{"compound": "layered Ruddlesden-Popper perovskite Ca3Hf2O7", "system": "stress-free, space group Cmc21, the ideal Ruddlesden-Popper cell's axes a ≤ b", "method": "LDA", "remark": "not checked against measurements", "average polar displacement of Hf along a [angstrom]": 0.039, "polar displacement parallel to b averaged over hafnium sites [angstrom]": 0.039, "site-averaged Hf polar displacement δ_c [angstrom]": 0.000, "ionic polarisation (point-charge model, formal valences) [μC cm⁻²]": 15.1}